Calculated properties

With r2SCAN+rVV10, we obtain for a (1 1 4)-oriented In$_{5}$Bi$_{3}$ surface (I4/mcm, #140) a surface energy σ of 0.50 J m-2.
With r2SCAN meta-GGA, we obtain for a (0 1 1)-oriented MgRu$_{5}$Ga$_{6}$ surface (Immm, #71) a surface energy σ of 1.68 J m-2.
With r2SCAN+rVV10, we obtain for a (1 1 0)-oriented Sb$_{2}$N$_{5}$F$_{11}$ surface (C2/c, #15) a surface energy σ of 0.15 J m-2.
With r2SCAN meta-GGA, we obtain for a (0 0 1)-oriented Sr$_{2}$Fe$_{2}$Ge$_{2}$N surface (C2/m, #12) a surface energy σ of 0.58 J m-2.
With r2SCAN+rVV10, we obtain for a (1 1 2)-oriented RuAl$_{3}$ surface (P4$_{2}$/mnm, #136) (remark: perhaps lowered by a distortion) a surface energy σ of 1.96 J m-2.
Calculations on a (3 2 1)-oriented Ca$_{2}$Ni$_{3}$Si$_{5}$ surface (Ibam, #72) (without spin polarization) with r2SCAN meta-GGA yield a surface energy σ of 1.34 J m-2.
Calculations on a (1 0 0)-oriented NbV surface (Pm$\bar{3}$m, #221) with r2SCAN meta-GGA yield a surface energy σ of 2.29 J m-2.
Calculations on a (1 1 0)-oriented B32 LiGa surface with r2SCAN meta-GGA yield a surface energy σ of 0.72 J m-2.
Calculations on the (001) surface plane of Al4Ag8Tb (I4/mmm) with r2SCAN meta-GGA yield a surface energy σ of 0.85 J m-2.
With r2SCAN meta-GGA, we obtain for a (1 1 2)-oriented Ni$_{5}$GeSi surface (P4/mmm, #123) (without spin polarization) a surface energy σ of 1.94 J m-2.
Calculations on a (1 0 $\bar{1}$)-oriented Pb$_{6}$Se$_{5}$ surface (C2/m, #12) with r2SCAN+rVV10 yield a surface energy σ of 0.28 J m-2.
With r2SCAN meta-GGA, we obtain for a (3$\bar{1}$$\bar{2}$1)-oriented PbGeO$_{3}$ surface (R$\bar{3}$, #148) a surface energy σ of 0.45 J m-2.
With r2SCAN meta-GGA, we obtain for a (1 1 4)-oriented Ru$_{3}$Ir$_{5}$ surface (I$\bar{4}$m2, #119) a surface energy σ of 2.66 J m-2.
With r2SCAN meta-GGA, we obtain for a (0 0 1)-oriented BiSc$_{7}$In$_{8}$Se$_{16}$ surface (C2/m, #12) (remark: may be polar) a surface energy σ of 0.42 J m-2.
With r2SCAN+rVV10, we obtain for a (0001)-oriented Ba$_{2}$PdAl surface (R3m, #160) a surface energy σ of 0.29 J m-2.
With r2SCAN meta-GGA, we obtain for a (10$\bar{1}$2)-oriented La$_{5}$Sb$_{3}$ surface (P6$_{3}$/mcm, #193) a surface energy σ of 0.76 J m-2.
With r2SCAN meta-GGA, we obtain for the (110) surface of Lu2PtN2 (I4/mmm) a surface energy σ of 1.27 J m-2.
With r2SCAN+U, we obtain for a (0 1 1)-oriented Y$_{16}$Mo$_{15}$SbO$_{48}$ surface (P$\bar{1}$, #2) (remark: may be polar) a surface energy σ of 1.67 J m-2.
Calculations on a (11$\bar{2}$0)-oriented DyBiSe$_{3}$ surface (R3m, #160) with r2SCAN+rVV10 yield a surface energy σ of 0.79 J m-2.
Calculations on a (10$\bar{1}$4)-oriented Zr$_{2}$NiAl$_{3}$ surface (R$\bar{3}$m, #166) with r2SCAN+rVV10 yield a surface energy σ of 2.24 J m-2.
With r2SCAN meta-GGA, we obtain for a (1 1 2)-oriented Rb$_{3}$Li(O$_{2}$)$_{4}$ surface (I4/mmm, #139) a surface energy σ of 0.17 J m-2.
Calculations on a (2 2 1)-oriented Cu$_{3}$AsSeS$_{3}$ surface (Cm, #8) with r2SCAN meta-GGA yield a surface energy σ of 0.32 J m-2.
With r2SCAN meta-GGA, we obtain for a (1 1 4)-oriented MgTa$_{3}$Os$_{4}$ surface (I4/mmm, #139) a surface energy σ of 2.71 J m-2.
Calculations on a (3 1 1)-oriented η-Nb$_{3}$Fe$_{3}$N surface with r2SCAN meta-GGA yield a surface energy σ of 2.77 J m-2.